First-principles data

direct dissociation of CF* to adsorbed C and adsorbed F over Ru(0001) by rev-vdW-DF2 (remark: this method missed its lab check) → reaction barrier measured from the adsorbed reactant 0.97 eV
elementary step MoOI2* + * → MoOI* + I* on Mo(110) by optB88-vdW//rev-vdW-DF2 (remark: the same calculation in rev-vdW-DF2 missed its lab check; the top lies below the separated reactants or products) → reaction barrier measured from the adsorbed reactant -0.01 eV